| formula | symmetry | system | method | remark | result |
|---|---|---|---|---|---|
| gas-phase dissociative ionization e⁻ + SbCl2(OtBu) → SbCl(OtBu) + Cl⁺ + 2 e⁻ | - | - | PBE0-D3(BJ)//ωB97X-D3(BJ) | not checked against measurements | reaction threshold energy from thermochemistry at 0 K 16.46 eV |
| InSb (F-43m) with Ge on 3.12% of the In sites (4.5×10²⁰ cm⁻³) | - | periodic array of neutral dopants, at the undoped r2SCAN+rVV10 lattice, no spin-orbit coupling | r2SCAN meta-GGA | not checked against measurements | calculated band gap E_g of the undoped host 0.112 eV |
| RhSi | Pnma | vacancy-mediated scandium diffusion, Rh-substitutional, in a pair with V_Rh, axes chosen so that c > a > b, rich limits at Δμ_i = 0 or zero vacancy formation energy, whichever is reached first, without other compounds | optB86b-vdW on r²SCAN geometries | the same calculation in r2SCAN missed its lab check; an upper bound; diffusion in real samples may be far faster | diffusion activation energy at the equilibrium vacancy concentration under Rh-rich conditions 5.25 eV; diffusion activation energy at the equilibrium vacancy concentration under Si-rich conditions 3.68 eV |
| BH3* on O-precovered Ru(0001), 11.8 O nm⁻² | - | in-plane cell area 1.02 nm² | optB88-vdW//rev-vdW-DF2 | the same calculation in rev-vdW-DF2 missed its lab check on clean surfaces | chemisorption or physisorption energy (negative if bound) -1.25 eV; change in adsorption energy relative to the clean surface (positive = weaker binding) 1.51 eV |